DFT results

B2AsSb (space group R3m, rhombohedral), (11-20)-plane biaxial strain: +1.5% | PET-MAD-S 1.6 (machine-learned potential) | mean lattice thermal conductivity at 300 K: 239.4 W/(m K) | lattice thermal conductivity across the c axis at 300 K: 285.9 W/(m K) | lattice thermal conductivity along the c axis at 300 K: 146.4 W/(m K) | mean lattice thermal conductivity at 300 K with a single isotope of each element: 298.2 W/(m K)
α-Ta2C (space group P-3m1, trigonal), uniaxial ε_[0001] = +3%, ε_⊥ = 0 | PBE | density of states within about 0.2 eV of the Fermi level: 0.236 states/eV per atom | energy relative to the unstrained cell: 18.19 meV/atom | uniaxial stress, positive in tension: 13.32 GPa
antifluorite Mg2Si, -1.5% axial strain in the [001] direction | PET-OMat-S (machine-learned potential) | energy relative to the unstrained cell: 1.717 meV/atom | uniaxial stress, positive in tension: -1.670 GPa
AlB2-type YB2 | PBEsol | density of states within about 0.2 eV of the Fermi level: 0.325 states/eV per atom | mean Fermi velocity: 6.110 10⁵ m/s | Drude plasma energy (mean over directions): 5.259 eV | Drude plasma energy (in the basal plane): 5.480 eV | Drude plasma energy (along c): 4.785 eV | resistivity times mean free path, ρλ (mean over directions): 11.28 10⁻¹⁶ Ω m²